r2SCAN+D4 run on triclinic (C₄H₈O₄)Cl₂ in P1̄ finished: magnetic moment = 0.00 μB per atom
r2SCAN+D4 run on Hg2AuTe2F in P-1 finished: magnetic moment = 0.00 μB per atom
DFT-r2SCAN run on cubic MgMnZn₂ in Fm3̄m finished: magnetic moment = 0.94 μB per atom
DFT-r2SCAN run on trigonal LiZr₂OsCu₂ in P3̄m1 finished: magnetic moment = 0.00 μB per atom
r2SCAN+rVV10 run on tetragonal K₃Nb(O₂)₄ (potassium tetraperoxoniobate(V)) in I4̄2m finished: magnetic moment = 0.00 μB per atom
DFT-PBE run on cubic ScGe (scandium monogermanide) in Pm3̄m finished: magnetic moment = 0.00 μB per atom
DFT-PBE run on L10 PtZn in P4/mmm finished: magnetic moment = 0.00 μB per atom
r2SCAN+rVV10 run on hexagonal ThSeS in P6̄2m finished: magnetic moment = 0.00 μB per atom
r2SCAN+U run on orthorhombic Li₃Mn₂(PO₄)₃ in Pna2₁ (remark: the magnetic order is undecided) finished: magnetic moment = 0.00 μB per atom
r2SCAN+rVV10 run on monoclinic MgC₂O₄ (anhydrous magnesium oxalate) in P2₁/c finished: magnetic moment = 0.00 μB per atom
DFT-r2SCAN run on hexagonal NaZrS₂ in P6₃/mmc finished: magnetic moment = 0.00 μB per atom
DFT-r2SCAN run on tetragonal ordered TlMg₀.₅Zn₀.₅F₃ in P4/mmm finished: magnetic moment = 0.00 μB per atom
DFT-r2SCAN run on orthorhombic Ba₂CuPdO₄ in Imma finished: magnetic moment = 0.00 μB per atom
DFT-PBE run on chalcopyrite Ga₀.₅Al₀.₅P finished: magnetic moment = 0.00 μB per atom
DFT-r2SCAN run on cubic SrRh₂H₆ in Fd3̄m finished: magnetic moment = 0.00 μB per atom
DFT-PBE run on perovskite scandium chromite finished: magnetic moment = 0.00 μB per atom
DFT-r2SCAN run on tetragonal Na₂Pt₂In in P4/mbm finished: magnetic moment = 0.00 μB per atom
DFT-r2SCAN run on Lu2BC2 in I4/mmm finished: magnetic moment = 0.00 μB per atom
DFT-PBEsol run on AgCo8S8 in Fm-3m finished: magnetic moment = 0.00 μB per atom
DFT-HSE06 run on orthorhombic ordered BeSe₀.₅S₀.₅ in Pna2₁ finished: magnetic moment = 0.00 μB per atom
DFT-r2SCAN run on hexagonal BaCdGe in P6̄m2 finished: magnetic moment = 0.00 μB per atom
DFT-PBE run on rhombohedral ScMgNi₄ in R3̄m finished: magnetic moment = 0.00 μB per atom
DFT-PBE run on orthorhombic CeRu₂B₂ in Fddd finished: magnetic moment = 0.00 μB per atom
r2SCAN+U run on monoclinic NaV₄O₁₀ in P2₁/c (remark: the magnetic order is undecided) finished: magnetic moment = 0.00 μB per atom